Calculated properties

formula, space group, system, method, result
U2SbN2(101) slab, I4/mmm, U termination above N, r2SCAN meta-GGA, local magnetic moment of the topmost U atoms 1.33 Bohr magnetons
vanadium tetrafluoride (VF4), P21/c, "(100) slab, F termination above F and V", r2SCAN+U+rVV10, local magnetic moment of the topmost V atoms 0.75 Bohr magnetons
BaFe4O7, P63/m, "(10-11) surface, ending in half a plane of O over Ba (out of BaO2), 2 O (out of BaO2), Fe, Fe, O, half a plane of O and Fe", r2SCAN+U, local magnetic moment of the topmost Fe atoms 3.54 Bohr magnetons
ilmenite-type MnNiO3(10-14) slab, -, O termination above 2 O, r2SCAN+U, local magnetic moment of the topmost Mn atoms 2.56 Bohr magnetons; local magnetic moment of the topmost Ni atoms 1.62 Bohr magnetons